Computed values

compound	space group	method	total magnetic moment per atom [Bohr magnetons per atom]
orthorhombic Li2NiO4Si	Fmm2, #42	MS2	0.0